Simulation summary

r²SCAN with half a core hole run on a-InGaZnO4 model prepared by cooling at 3 K/ps, O atom (neighbours In at 2.08 Å (which has 5 O), In at 2.10 Å (4 O), In at 2.17 Å (6 O); 2.85 Å from the defect) at an O vacancy (charge 0; the missing O was bonded to 1 In, 1 Ga and 2 Zn; nearest metals Ga at 1.7 Å, Zn at 1.7 Å, In at 2.6 Å, Zn at 2.8 Å and Ga at 3.7 Å), 1 eV broadening applied, energy calibrant: measured ZnO peak (remark: not checked against measurements; a learned potential made the glass) finished: cross section at the 1st of 3 maxima in the O K-edge NEXAFS spectrum = 1.13 Mb, σ_peak (O K-edge, 2nd of 3 peaks) = 0.87 Mb, σ_peak (O K-edge XAS, peak 3 of 3) = 0.50 Mb